Compound & System & Method & Remark & ΔG of reaction (25 °C) [kJ mol⁻¹] \\
\hline
reaction of HF with InCl₂(AsH₂)(H₂O) in water to give AsH₃ and InFCl₂(H₂O) & 1 M in pure H2O, no dissociation, no explicit solvent waters & LC-ωPBE-D3(BJ)/SMD//B3LYP-D4 & checked against only a few measurements; the continuum hydrates HF too weakly & 6.4 \\